First-principles data

Compound  System  Theory  Remark  Result
otherwise H-covered C(001)-2×1 (diamond)  reaction NH2* → NH* + H* (decomposition of an adsorbed fragment; the group's H moves to a surface C atom that is bonded to its site) at the two atoms of one dimer (C-NH2 and bare C), 1.01 nm² supercell  RPBE//r2SCAN+rVV10  r2SCAN+rVV10 missed its lab check on barriers  ΔE‡ (from the start of the path) 1.40 eV; activation energy of the reverse reaction 1.69 eV
low-temperature quartz SiO2(0001) with 9.7 F per nm²  etch step (*O)SiF3 + Cl(g) → *O• + SiClF3(g) (Cl• breaking the last Si-O back bond, from the Si side; once the site has reacted with 1 HF), 1.44 nm² supercell  RPBE//r2SCAN+rVV10  r2SCAN+rVV10 missed its lab check on barriers; semilocal DFT tends to lower or remove radicals' barriers  energy barrier from the adsorbed state 1.13 eV; transition-state energy relative to the adsorbed products 0.53 eV; E_a,overall (largest rise from any state to a later one, incl. desorption) 1.23 eV
fluorinated alpha-Al2O3(0001), 15.3 F/nm²  ligand transfer F* + SiCl4 → Cl* + SiFCl3, which hands Cl to a top Al atom (originally bonded to 3 O and 3 F; already with 2 Cl in place of as many F), 1.37 nm² supercell  RPBE//r2SCAN+rVV10  r2SCAN+rVV10 missed its lab check on barriers; a higher saddle may lie on the way; a lower path may exist; a surface atom is also pulled from its site  energy barrier from the adsorbed state 2.03 eV; transition-state energy relative to the separated reactants 2.23 eV; transition-state energy relative to the adsorbed products 0.91 eV; E_a,overall (largest rise from any state to a later one, incl. desorption) 2.23 eV
uncovered Al(111) surface  reaction OH* → O* + H* (ligand's decomposition on a metal; following H2O → OH* + H), 1.10 nm² supercell  r2SCAN+rVV10  not checked against measurements  activation energy barrier (E_a) 0.89 eV; activation energy of the reverse reaction 1.43 eV
2×1-reconstructed Si0.5Ge0.5(100) surface, one Cl per dimer atom  etch step H(g) → H (on the site's own Si), with the surface's Si-Ge parted (the first reaction of H• near the Si-Ge back bond of (*Ge)(*GeCl)(*Si)SiCl), 1.22 nm² supercell  HSE06-D3(BJ)//r2SCAN+rVV10  this method missed its lab check on barriers; another bond may react more easily; one random arrangement of the alloy; semilocal DFT tends to lower or remove radicals' barriers; the saddle may be that of another motion  energy barrier from the adsorbed state 0.02 eV; transition-state energy relative to the separated reactants -0.01 eV; activation energy of the reverse reaction 1.29 eV; highest overall barrier between any state and a later state on the energy profile 0.02 eV
H-saturated Si(100)-2×1 (two H per dimer, one on each Si)  reaction Si-H* + Ti(C5Me5)(OMe)3 → Si-Ti(C5Me5)(OMe)2* + MeOH (ligand exchange on a hydrogen-ended surface), cell area 1.18 nm²  HSE06-D3(BJ)//r2SCAN+rVV10  not checked against measurements; the saddle may be that of another motion  reaction barrier with respect to the adsorbed initial state 1.07 eV; transition-state energy relative to the separated reactants 0.21 eV; reverse energy barrier from the product state before desorption 0.04 eV; overall ΔE‡ including the desorption step (greatest rise from any state to any that follows it) 1.10 eV
H-terminated Ge(001)-(2×1) except at the reaction site  reaction Ga(C2H5)3(g) → Ga(C2H5)2* + C2H5* (dissociative adsorption) at the two atoms of one dimer (bare Ge and bare Ge), 2.56 nm² supercell  HSE06-D3(BJ)//r2SCAN+rVV10 with a ωB97M-V cluster correction  r2SCAN+rVV10 missed its lab check on barriers  energy barrier measured from the adsorbed state 0.73 eV; transition-state energy relative to the separated reactants -0.27 eV; activation energy of the reverse reaction 2.35 eV; energetic span δE, max(E_j − E_i) with state j after state i 0.73 eV
hydroxylated β-Ga2O3(010), with 5.8 terminal OH and 5.8 bridging OH per nm²  reaction OH* + tBuOH → OtBu* + H2O (surface group's replacement), 1.37 nm² cell  ωB97M-V//r2SCAN+rVV10  not checked against measurements; the barrier may be largely the molecule's release from another site  energy barrier measured from the adsorbed state 0.94 eV; transition-state energy relative to the separated reactants -0.13 eV; energy barrier of the reverse surface reaction, from adsorbed products 0.86 eV; E_a,overall incl. desorption (largest energy increase from any state to a later one) 0.94 eV
amorphous Hf2Si2O5N2 network  reaction Hf-O + NH3 → Hf-NH2 + H-O of one molecule with one Hf-O bond, bond with the minimum transition-state energy among those sampled  r2SCAN+rVV10  barely checked against measurements; a learned potential made the glass; probably about 0.2 eV too low, to judge by coupled cluster on molecules; the search is unsure in glasses with a metal; includes the molecule's move from another atom, where it may react more easily  transition-state energy above the molecule's lowest state beside the bond 0.31 eV
uncovered Ta(110) surface  reaction SiCl4 → SiCl3* + Cl* (dissociative adsorption), 1.23 nm² supercell  r2SCAN+rVV10  this method missed its lab check on barriers  energy barrier measured from the adsorbed state 0.11 eV; transition-state energy relative to the separated reactants -0.40 eV; energetic span δE, max(E_j − E_i) with state j after state i 0.11 eV
hydroxylated anatase TiO2(001), with 4.7 terminal OH per nm²  reaction O-H* + TiF4 → O-TiF3* + HF (first ligand exchange), 1.28 nm² cell  r2SCAN+rVV10  this method missed its lab check on barriers; the saddle covers only part of the step  energy barrier measured from the adsorbed state 0.50 eV; transition-state energy relative to the separated reactants -0.63 eV; energy barrier of the reverse surface reaction, from adsorbed products 0.09 eV; E_a,overall incl. desorption (largest energy increase from any state to a later one) 0.87 eV
bare wz-ZnO(10-10) surface  reaction AlMe2(OiPr) → AlMe(OiPr)* + Me* (dissociative adsorption), 1.34 nm² supercell  HSE06-D3(BJ)//r2SCAN+rVV10  r2SCAN+rVV10 missed its lab check on barriers  energy barrier measured from the adsorbed state 0.32 eV; transition-state energy relative to the separated reactants -2.99 eV; activation energy of the reverse reaction 0.60 eV